Calculated properties

A Zn atom (bonded to 3 O and 1 H; to 4 O without the defect; 1.80 Å from the defect) at an O vacancy with one H 2.3 Å away (charge -1; as H on metal; the missing O was bonded to 1 Ga and 3 Zn; the metals nearest to the vacant site are Zn at 1.3 Å, Ga at 1.5 Å, Zn at 2.0 Å, Zn at 2.4 Å and Zn at 3.5 Å) in amorphous oxide of Ga and Zn in the atomic ratio 1:5 was studied in LAK on r²SCAN geometries (remark: such values missed their lab check; a learned potential made the glass; metals trap two of the electrons, and in HSE06 such forms are almost never as stable as charge +1), where its ⁶⁷Zn quadrupolar coupling constant C_Q equals 50.4 MHz.